Computed values

crystal	symmetry	system	method	result
Ba3SrNb2O9	P-3m1	+1% uniaxial strain along [0001]	PBEsol	energy relative to the unstrained cell 0.280 meV/atom; uniaxial stress, positive in tension 0.715 GPa
Ga4B2N3P3	P3m1	at 6 GPa	rev-vdW-DF2	lattice constant a 3.018 Å; lattice constant c 18.98 Å; density 4.829 g/cm³; mean distance to the nearest neighbour 1.953 Å; shortest distance from Ga to its first shell of neighbours 1.891 Å; longest distance from Ga to its first shell of neighbours 2.820 Å